DFT results

1. Ag2HfIrO5 [Pm]: r2SCAN meta-GGA energy of formation -1.57 eV per atom
2. Cu3Ga2Sb3 [Imm2]: r²SCAN+rVV10 energy of formation 0.15 eV per atom
3. Al5As4P [P21]: r²SCAN+rVV10 energy of formation -0.62 eV per atom
4. cubic Laves phase Au2Bi: r2SCAN meta-GGA energy of formation 0.02 eV per atom
5. Ge3N6W [P3m1]: r2SCAN meta-GGA energy of formation -0.25 eV per atom
6. CoFeGe2 [C2/m]: r2SCAN meta-GGA energy of formation 0.01 eV per atom
7. Li2Hg2Te3 [R-3m]: optB86b-vdW energy of formation -0.46 eV per atom
8. NiW [P4/nmm]: r2SCAN meta-GGA energy of formation 0.11 eV per atom
9. In2MoO3 [P1]: r2SCAN meta-GGA energy of formation -1.51 eV per atom
10. O7SSrTa [P1]: r2SCAN meta-GGA energy of formation -2.49 eV per atom
11. FeMgO8Sn2Zn2 [P2221]: r²SCAN+U energy of formation -1.99 eV per atom
12. Mn3BC [Cmcm]: r2SCAN meta-GGA energy of formation -0.17 eV per atom